Calculated properties

PBE+U predicts that Ba5Mn2O9 (Imm2) has a net magnetic moment μ of 0.00 μ_B/atom.
r2SCAN predicts that CaF2-type PtAl₂ has a net magnetic moment μ of 0.00 μ_B/atom.
PBE predicts that MnGe2 (I4/mcm) has a net magnetic moment μ of 0.53 μ_B/atom.
r2SCAN predicts that Li₂SrMn₂N₂ (I4₁/amd, tetragonal) has a net magnetic moment μ of 0.00 μ_B/atom.
r²SCAN+rVV10 gives NaNi₃O₆Br (P3, trigonal) a net magnetic moment μ of 0.00 μ_B/atom.
r²SCAN+U predicts that Mg2NiRhO6 (R3) has a net magnetic moment μ of 0.10 μ_B/atom.
r2SCAN gives Cs5Au3Sn2 (P-4) a net magnetic moment μ of 0.00 μ_B/atom.
r²SCAN+rVV10 gives Mn2NiBe (P4mm) (remark: the magnetic order is undecided) a net magnetic moment μ of 0.23 μ_B/atom.
r2SCAN predicts that CrO₂ (I4̄2d, tetragonal) has a net magnetic moment μ of 0.67 μ_B/atom. In experiments on CrO2 (P42/mnm), the saturation moment per atom is 0.677 μB (0 K).
r2SCAN predicts that Ta₄GeAs₃ (Pmm2, orthorhombic) has a net magnetic moment μ of 0.00 μ_B/atom.
r2SCAN predicts that ScNi₃Be₂ (P6/mmm, hexagonal) has a net magnetic moment μ of 0.00 μ_B/atom.
r²SCAN+U gives Ag₅Mn₄O₁₀ (P1, triclinic) a net magnetic moment μ of 0.68 μ_B/atom.
r2SCAN gives BaGaH₅ (Pmn2₁, orthorhombic) a net magnetic moment μ of 0.00 μ_B/atom.
r2SCAN gives L12 DyAl₃ (remark: 4f moments left out) a net magnetic moment μ of 0.00 μ_B/atom.
r2SCAN gives Ac₂Cu₂O₅ (P4₂/mmc, tetragonal) a net magnetic moment μ of 0.00 μ_B/atom.
r²SCAN+U+rVV10 gives MnWBr₅ (C2/m, monoclinic) a net magnetic moment μ of 0.00 μ_B/atom.
r²SCAN+rVV10 gives Ba₂Fe₂O₅ (I4̄2m, tetragonal) a net magnetic moment μ of 0.00 μ_B/atom.
r2SCAN gives K₂CrP₂ (Ibam, orthorhombic) a net magnetic moment μ of 0.00 μ_B/atom.
r2SCAN predicts that BeP₂O₆ (C2, monoclinic) has a net magnetic moment μ of 0.00 μ_B/atom.
r2SCAN predicts that PbSnAs2 (P3m1) has a net magnetic moment μ of 0.00 μ_B/atom.
r²SCAN+rVV10 predicts that Bi₂CdSe₄ (C2/m, monoclinic) has a net magnetic moment μ of 0.00 μ_B/atom.
r2SCAN gives Ti2Ni2InSb (P-4m2) a net magnetic moment μ of 0.00 μ_B/atom.
r2SCAN predicts that RhZn₂ (Cmcm, orthorhombic) has a net magnetic moment μ of 0.00 μ_B/atom.
r2SCAN predicts that LuReC₂ (Pnma, orthorhombic) has a net magnetic moment μ of 0.00 μ_B/atom.
r2SCAN gives KCoP (P4/nmm, tetragonal) a net magnetic moment μ of 0.00 μ_B/atom.
r2SCAN predicts that CaLu₂Au₃ (P3̄m1, trigonal) has a net magnetic moment μ of 0.00 μ_B/atom.
r²SCAN+U predicts that AlMoF₆ (C2/m, monoclinic) has a net magnetic moment μ of 0.00 μ_B/atom.
r2SCAN predicts that PdBe₂ (Fm3̄m, cubic) has a net magnetic moment μ of 0.00 μ_B/atom.
r²SCAN+rVV10 predicts that LaMoSbO₆ (P4̄2₁m, tetragonal) has a net magnetic moment μ of 0.00 μ_B/atom.
r2SCAN predicts that NaPF6 (I4/m) has a net magnetic moment μ of 0.00 μ_B/atom.
r2SCAN predicts that Li₂EuNb₂O₇ (I4/mmm, tetragonal) (remark: the magnetic order is undecided) has a net magnetic moment μ of 0.57 μ_B/atom.
r2SCAN gives Cu₂GeO₄ (P2/m, monoclinic) a net magnetic moment μ of 0.00 μ_B/atom.